compound	case	method	remark	result
F⁻ coordination to aqueous [GaF$_3$(H$_2$O)$_3$] forming [GaF$_4$(H$_2$O)$_2$]⁻ with loss of H$_2$O	-	ωB97M-V/SMD//B3LYP-D4 with 12 explicit outer waters plus a DLPNO-CCSD(T) correction found without them	the same calculation in ωB97M-V/SMD missed its lab check; the method's mean absolute error on like measurements is 2.3 log units	log10 of the binding constant at 25 °C 3.1
aqueous equilibrium [NbF6]⁻ + F⁻ ⇌ [NbF7]²⁻	-	LC-ωPBE-D3(BJ)/SMD//B3LYP-D4 with no outer waters	the same calculation in ωB97M-V/SMD missed its lab check; the method's mean absolute error on like measurements is 8.8 log units	log10 of the binding constant at 25 °C 5.4
the aqueous equilibrium [Hg(H2O)6]²⁺ + SO4²⁻ ⇌ [Hg(SO4)(H2O)5] + H2O	ligand, in any protonation state: sulfate	LC-ωPBE-D3(BJ)/SMD//B3LYP-D4 with no outer waters	the same calculation in ωB97M-V/SMD missed its lab check; the method's mean absolute error on like measurements is 8.8 log units	log10 of the binding constant at 25 °C 10.2
aqueous equilibrium [Ce(H2O)9]⁴⁺ + C4H4O6²⁻ ⇌ [Ce(C4H4O6)(H2O)6]²⁺ + 3 H2O	ligand, in any protonation state: L-tartrate	ωB97M-V/SMD//B3LYP-D4 with no outer waters	this method missed its lab check; the method's mean absolute error on like measurements is 8.1 log units	log10 of the binding constant at 25 °C 24.6; standard Gibbs energy of reaction at 25 °C -140.3 kJ/mol